Simulation summary

## Sb/TaC(100) (single adatom, bare surface)
RPBE results
remark: not checked against measurements
adsorption energy from the free atom (negative if bound): -2.550 eV

## Nb/AlN(10-10) (single adatom, bare surface)
HSE06+D3(BJ)//r2SCAN+rVV10 results
remark: the same calculation in r2SCAN+rVV10 missed its lab check on metal adatoms; functionals disagree on its spin
adsorption energy from the free atom (negative if bound): -3.832 eV

## In_1 on W(100)
DFT-PBEsol results
remark: the same calculation in r2SCAN+rVV10 missed its lab check on metal adatoms
adsorption energy from the free atom (negative if bound): -3.992 eV

## V monomer on Fe(100)
r2SCAN+rVV10 results
remark: this method missed its lab check on metal adatoms; functionals disagree on its spin
adsorption energy from the free atom (negative if bound): -4.247 eV

## lone Pt atom adsorbed on Rh(111) with both in-plane lattice constants expanded by 3%
RPBE results
remark: the same calculation in r2SCAN+rVV10 missed its lab check on metal adatoms
adsorption energy from the free atom (negative if bound): -4.065 eV

## Pd_1 on Re(0001)
RPBE results
remark: the same calculation in r2SCAN+rVV10 missed its lab check on metal adatoms
adsorption energy from the free atom (negative if bound): -3.354 eV

## lone aluminum adatom on the bare (-111) facet of monoclinic-phase HfO$_{2}$
r2SCAN+rVV10 results
remark: this method missed its lab check on metal adatoms
adsorption energy from the free atom (negative if bound): -2.528 eV

## a single Mn adatom on bare NiAl(110)
RPBE results
remark: the same calculation in r2SCAN+rVV10 missed its lab check on metal adatoms
adsorption energy from the free atom (negative if bound): -2.318 eV

## a single Pt adatom on Ni(111) under 1.5% of biaxial tension
r2SCAN+rVV10 results
remark: this method missed its lab check on metal adatoms; the adatom is metastable, as it's lower once it enters or rearranges the surface
adsorption energy from the free atom (negative if bound): -5.125 eV

## Mo₁ on 1.5% biaxially strained (tensile) monolayer WSe$_{2}$
DFT-PBEsol results
remark: the same calculation in r2SCAN+rVV10 missed its lab check on metal adatoms; a closer site of lower spin may have been missed
adsorption energy from the free atom (negative if bound): -1.003 eV

## Cl_1 on Pd(100)
r2SCAN+rVV10 results
remark: not checked against measurements; the slab's magnetism may be an artefact
adsorption energy from the free atom (negative if bound): -3.716 eV

## Ge_1 on Ir(100)
r2SCAN+rVV10 results
remark: not checked against measurements
adsorption energy from the free atom (negative if bound): -6.430 eV